First-principles data

Task: estimate the PET-OMat-S (machine-learned potential) result for CdZnHg2STe3 [No. 38] (-2.4% biaxial strain in the (001) plane, other dimensions held).
Answer: total energy per atom referenced to zero strain 10.35 meV per atom and average in-plane normal stress (+ tensile, − compressive) -2.272 GPa

Task: estimate the r²SCAN+rVV10 result for CdZn4O5 [R3m] (+3% biaxial strain in the (0001) plane, other dimensions held).
Answer: total energy per atom referenced to zero strain 20.09 meV per atom and average in-plane normal stress (+ tensile, − compressive) 8.092 GPa

Task: estimate the MACE-MPA-0 (machine-learned potential) result for CaGeN [P4/nmm] (+1% uniaxial strain along [001]).
Answer: total energy per atom referenced to zero strain 1.071 meV per atom and uniaxial tensile stress (negative in compression) 2.111 GPa

Task: estimate the SCAN result for half-Heusler LiZnN (-0.5% uniaxial strain along [111]).
Answer: total energy per atom referenced to zero strain 0.188 meV per atom and uniaxial tensile stress (negative in compression) -1.096 GPa